1,2,4-triazole adsorbed on bare Cu(111), coverage 1.14 × 10¹⁴ cm⁻², molecular state by vdW-DF2 -> shortest bond from adsorbate N to surface Cu 2.15 Å